DFT results

r²SCAN+D3(BJ) predicts that Pd2SiGeS8 (P-1) has a mean interatomic distance between germanium and its 6 nearest neighbouring atoms of 2.392 Å.
AM05 gives InAl2P2Sb (Cm) (remark: doubtful: it includes the strain energy of another functional's geometry) a formation energy of -0.28 eV/atom.